Simulation summary

LiRu2B2 (space group P4/mbm) | DFT (r2SCAN) | electric field gradient (EFG) V_zz at lithium nuclei: -0.09 ×10²¹ V/m² | η of the EFG at Li: 0.00 | Li quadrupolar coupling constant C_Q (absolute value): 0.083 MHz | highest Li NQR frequency: 0.041 MHz | electric field gradient (EFG) V_zz at ruthenium nuclei: 2.08 ×10²¹ V/m² | η of the EFG at Ru: 0.69
RbInCl2F2 (space group P4/mmm) | r²SCAN+rVV10 | electric field gradient (EFG) V_zz at rubidium nuclei: -0.195 ×10²¹ V/m² | η of the EFG at Rb: 0.00 | Rb quadrupolar coupling constant C_Q (absolute value): 0.630 MHz | highest Rb NQR frequency: 0.315 MHz | electric field gradient (EFG) V_zz at indium nuclei: -3.08 ×10²¹ V/m² | η of the EFG at In: 0.00
Y3IrAl3Ge2 (space group P-62m) | DFT (r2SCAN) | electric field gradient (EFG) V_zz at yttrium nuclei: 2.70 ×10²¹ V/m² | η of the EFG at Y: 0.40 | electric field gradient (EFG) V_zz at aluminum nuclei: -3.15 ×10²¹ V/m² | η of the EFG at Al: 0.40 | Al quadrupolar coupling constant C_Q (absolute value): 11.2 MHz | highest Al NQR frequency: 3.25 MHz
Sb3As (space group R-3m) | r²SCAN+rVV10 | electric field gradient (EFG) V_zz at arsenic nuclei: -1.85 ×10²¹ V/m² | η of the EFG at As: 0.00 | As quadrupolar coupling constant C_Q (absolute value): 13.9 MHz | highest As NQR frequency: 6.96 MHz